DFT results

Formula & Space group & System & Method & Remark & Result \\
\hline
(11$\bar{2}$0)-oriented rhombohedral silver indium telluride surface & No. 160 & 9.3 Å film & DFT-PBE & - & mean distance to the nearest neighbour 2.768 Å; distance between the film's outermost nuclei 8.010 Å; shortest distance between two atoms 2.718 Å \\
L12 PtNi3 & Pm-3m & (111) surface, 6.2 Å film & DFT (LDA) & doubtful: it includes the strain energy of another functional's geometry & surface energy 2.68 J/m2 \\
popovite (Cu$_{5}$As$_{2}$O$_{10}$) & - & - & MACE-MPA-0 (machine-learned potential) & - & formation energy -0.94 eV/atom \\
orthorhombic Mo$_{2}$AsP & No. 26 & - & DFT-PBE & - & lattice constant a 3.314 Å; lattice constant b 6.385 Å; lattice constant c 5.874 Å; density 7.957 g/cm³; mean distance to the nearest neighbour 2.492 Å; shortest distance between two atoms 2.466 Å \\
HfWO5 & Pmma & neutral O vacancy (site 4 of 4), 28-atom cell & DFT-PBE & - & computed widest gap near the Fermi level 0.699 eV; computed gap between filled and empty levels 0.000 eV \\
monoclinic silicon phosphide & No. 12 & sheet, 2 layers & rVV10 & - & ionization energy 5.47 eV \\
CoCuAl2 & Pmn21 & (100) surface, 8.3 Å film & DFT-PBEsol & - & work function 4.66 eV \\
K5Te3 & I4/m & neutral K vacancy (15-fold site), 32-atom cell, K-rich & DFT (r2SCAN) & doubtful: it includes the strain energy of another functional's geometry & formation energy 2.78 eV \\
trigonal HfSSe & No. 156 & neutral Vac$_\text{S}$, under +1% of biaxial strain in the (0001) plane, 27-atom cell, from the pure elements & PET-MAD-S 1.6+D3(BJ) (machine-learned potential) & - & formation energy 4.03 eV \\
TaInSe2 & P-6m2 & (11-20) surface, 10.2 Å film & SevenNet-l3i5 (machine-learned potential) & - & surface energy 0.67 J/m2 \\
ordered In0.25Ga0.25Al0.5P0.25As0.75 & Amm2 & - & MACE-MPA-0 (machine-learned potential) & - & bulk modulus 69 GPa \\
(111)-oriented cubic rubidium sulfide surface & - & 18.1 Å film & r2SCAN+D3(BJ) & - & computed smallest direct gap 2.415 eV \\